## Sc5Co4Ga [P4/mmm]
GGA-PBEsol results
formation energy: -0.42 eV per atom

## monoclinic LaRuMnSi2 [C2, no. 5]
GGA-PBEsol results
formation energy: -0.71 eV per atom

## tetragonal TiCoPtAl [I-4m2, no. 119]
SOGGA11 results
formation energy: -0.83 eV per atom

## triclinic HgGe2O5 [P-1, no. 2]
MACE-MPA-0+D3(BJ) (machine-learned potential) results
formation energy: -1.50 eV per atom

## monoclinic FrAgCu2S2 [C2/m, no. 12]
HSE results
remark: doubtful: it includes the strain energy of another functional's geometry
formation energy: -0.60 eV per atom

## tetragonal ordered CdS0.5Se0.25Te0.25 [P-4m2, no. 115]
PBEsol+D3(BJ) results
remark: doubtful: it includes the strain energy of another functional's geometry
formation energy: -0.47 eV per atom

## cubic Nb2MoIr [Fm-3m, no. 225]
r²SCAN results
formation energy: -0.34 eV per atom

## orthorhombic V3C [Pnma, no. 62]
PET-OMAD-S (machine-learned potential) results
remark: doubtful: it relaxed to a cell whose proportions differ from the given one's by over 8%
formation energy: -0.40 eV per atom

## orthorhombic Pb3CdTe4 [Amm2, no. 38]
vdW-DF3-opt1 results
remark: doubtful: it includes the strain energy of another functional's geometry
formation energy: -0.29 eV per atom

## rhombohedral MnIr2Al4 [R-3m, no. 166]
SevenNet-0 (machine-learned potential) results
formation energy: -0.73 eV per atom

## Zr2Sn2S5Se3 [P3m1]
rev-vdW-DF2 results
formation energy: -1.01 eV per atom

## trigonal Li2NbF6 [P312, no. 149]
LDA results
remark: doubtful: it includes the strain energy of another functional's geometry
formation energy: -3.13 eV per atom